First-principles data

According to r²SCAN, LaReIrSi2 [I-4m2] has an E_form of -0.82 eV per atom.

At the r2SCAN+rVV10 level, orthorhombic Bi2SF4 [Cmc21, orthorhombic] shows a calculated density of 7.61 g/cm^3, an E_hull (compound itself excluded from the hull) of 54 meV per atom and a crystal binding energy relative to isolated atoms of 3.76 eV per atom.

According to r²SCAN, tetragonal TaCo2Ir [I4/mmm, tetragonal] has a bulk modulus B0 of 232 GPa.

According to r2SCAN+rVV10, 6H-BN has a net spin moment of 0.00 Bohr magnetons per atom.

At the DD-RSH-CAM with spin-orbit coupling level, tetragonal Sr3SiO5 [I4/mcm, tetragonal] shows a computed energy band gap of 7.26 eV.

According to r²SCAN, a (01-15) slab of rhombohedral HfVO3 [R-3, rhombohedral] has a surface energy γ of 1.46 J/m^2.

According to r2SCAN+rVV10, TlBi15O8F32 [P1] has a net spin moment of 0.00 Bohr magnetons per atom.

According to r2SCAN+rVV10, orthorhombic SrSnO2 [Pmmn, orthorhombic] has a computed energy band gap of 1.33 eV.

According to r²SCAN, the (001) surface of Ir6Pd2B8Br3 [P-1] has a work function φ of 5.68 eV.

According to r²SCAN, a (210) slab of cubic YPd [P213, cubic] (remark: perhaps lowered by a distortion) has a surface energy γ of 0.90 J/m^2.

At the r²SCAN level, hexagonal AlCrO3 [P63/mmc, hexagonal] shows a largest local moment of 2.46 μB, a net magnetization of 0.00 T and an energy of the lowest non-ferromagnetic order relative to the ferromagnetic state of -5 meV per magnetic atom.

At the DD-RSH-CAM level, rhombohedral LuBi3O6 [R-3, rhombohedral] shows a computed Eg (DD-RSH-CAM) of 4.33 eV.

According to r²SCAN, monoclinic ScMn6Sn7 [Cm, monoclinic] has a net spin moment of 0.00 Bohr magnetons per atom.

At the r2SCAN+rVV10 level, tetragonal Cd3TeSe2 [I-4m2, tetragonal] shows a calculated density of 5.68 g/cm^3, an E_hull (compound itself excluded from the hull) of 12 meV per atom and a crystal binding energy relative to isolated atoms of 2.63 eV per atom.

According to r²SCAN, the (3-2-12) surface of BaAg3ZnTa3O12 [R-3] (remark: perhaps lowered by a distortion) has a surface energy γ of 0.87 J/m^2.

At the r²SCAN level, monoclinic Co8Ge7B [Pm, monoclinic] shows a V/N of 12.6 Å^3/atom.

At the r2SCAN+rVV10 level, a (01-12) slab of rhombohedral MgHf2N2Se2 [R-3m, rhombohedral] shows a surface energy γ of 1.09 J/m^2.

At the r2SCAN+rVV10 level, a (001) slab of tetragonal BaTh3RuS3 [P4/mmm, tetragonal] shows a surface energy γ of 0.53 J/m^2.

At the r²SCAN level, cubic HfMnIr2 [Fm-3m, cubic] shows a calculated density of 16.20 g/cm^3, an E_hull (compound itself excluded from the hull) of 28 meV per atom, a crystal binding energy relative to isolated atoms of 6.79 eV per atom and a density of states at the Fermi level of 0.19 per eV per atom.

At the r²SCAN level, triclinic Gd8Ti4O19 [P-1, triclinic] shows a calculated density of 6.56 g/cm^3, an E_hull (compound itself excluded from the hull) of 25 meV per atom and a crystal binding energy relative to isolated atoms of 6.98 eV per atom.

According to r²SCAN, a (0001) slab of rhombohedral Ni3V2O8 [R-3m, rhombohedral] has a surface energy γ of 0.96 J/m^2.

At the r²SCAN level, tetragonal Ti2V5W5Cd6 [P4mm, tetragonal] shows an E_form of -0.04 eV per atom.

At the r²SCAN level, Mn2Ni5Al [P4/mmm] shows a V/N of 11.6 Å^3/atom.

According to first-order quasi-harmonic phonons in HSE06 (with r2SCAN's k-mesh correction), triclinic MgBeAl2Si2N6 [P1, triclinic] has a quasi-harmonic atomic volume at 300 K (HSE06) of 9.86 Å^3/atom and an absolute ratio of negative- to positive-Grüneisen mode contributions to thermal expansion at 300 K (HSE06) of 2 %.